1. tetragonal La2Zn3Ga5 (space group P-4m2), spin-orbit: if heavy: phonons alone in r2SCAN, at 300 K ρ_ph(300 K) from r2SCAN with any SOC correction 23.30 μΩ·cm, r2SCAN electron mean free path at 300 K, including any spin-orbit correction 12.6 nm